Calculated properties

| compound | system | functional | remark | stable defect charge at EF − EV = 0, with EV that of a-InGaZnO₄ [e] | stable charge state at the CBM of amorphous InGaZnO₄ [e] |
|---|---|---|---|---|---|
| oxygen interstitial close to the amorphous Al₂O₃/amorphous InGaZnO₄ interface | 6.0 Å into amorphous InGaZnO₄ from interface 2, bonded to 2 O at charge +2 and to 1 Ga + 3 In + 1 Zn at charge -2 | HSE06 hybrid DFT | one site in one model; shallow levels aren't counted; includes a wider rearrangement of the stack; the defect moves or rebonds away from this site | 2 | -2 |
| Zn replacing Si near the interface of an amorphous SiO₂ layer on amorphous InGaZnO₄ | 1.1 Å deep in the a-SiO₂ layer measured from interface 1, bonded to 4 O | HISS | one site in one model; shallow levels aren't counted; includes a wider rearrangement of the stack | 2 | -2 |